Calculated properties

Task: estimate the DFT (PBEsol) result for a Si-on-Ga substitution in MgIr₄Zn₂Ga (P4/mmm) (1-in-4 replacement).
Answer: substitution energy -1.22 eV

Q: What does rMS-RPBEl give for a Nb-on-Ta substitution (site 2 of 2) in K₂BaTa₃O₉ (P-3m1) (1-in-6 replacement) (remark: doubtful: it includes the strain energy of another functional's geometry)?
A: The substitution energy is 0.21 eV.

Q: What does HSE06 hybrid DFT give for a Br-on-B substitution in tungsten monoboride (C2/c) (1-in-14 replacement)?
A: The substitution energy is 9.59 eV.

Task: estimate the PET-MAD-S 1.6 (machine-learned potential) result for a Zr-on-Sc substitution (site 2 of 3) in Sc₈C₅ (C2/m) (1-in-16 replacement).
Answer: substitution energy -0.32 eV

Q: What does DFT (PBEsol) give for Cd substituting for In (next to 4 Ag, 2 Au and 3 In) in Au3Ag4In5 (Cm) (1 in 15)?
A: The substitution energy is 0.01 eV.

Q: What does DFT-LDA give for Pb substituting for Al in RhCuAl2 (Fm-3m) (1 in 16)?
A: The substitution energy is 2.82 eV.

Q: What does optB88-vdW give for a Ca-on-Sr substitution in BaSrAg₂Te₂F₂ (P4mm) (1-in-4 replacement)?
A: The substitution energy is 0.44 eV.

Task: estimate the PET-OMat-S (machine-learned potential) result for a Ga-on-Al substitution (next to 12 Sc) in Sc₅Al₃ (C2/m) (1-in-12 replacement).
Answer: substitution energy -0.24 eV

Q: What does HSE06 hybrid DFT give for a Re-on-W substitution in hexagonal tungsten mononitride (P-6m2) (1-in-18 replacement) (remark: doubtful: it includes the strain energy of another functional's geometry)?
A: The substitution energy is 0.34 eV.

Q: What does MACE-MPA-0 (machine-learned potential) give for a Br-on-N substitution in marcasite-type ruthenium dinitride (1-in-16 replacement)?
A: The substitution energy is 2.60 eV.

Task: estimate the r2SCAN+SOC result for Sb substituting for Si in SrNiSi2 (R-3m) (1 in 16) (remark: doubtful: it includes the strain energy of another functional's geometry).
Answer: substitution energy 0.48 eV

Task: estimate the optB88-vdW result for an In-on-Cd substitution (site 2 of 5) in ordered Cd₀.₆₂₅Zn₀.₃₇₅S (P3m1) (1-in-15 replacement) (remark: doubtful: it includes the strain energy of another functional's geometry).
Answer: substitution energy 0.94 eV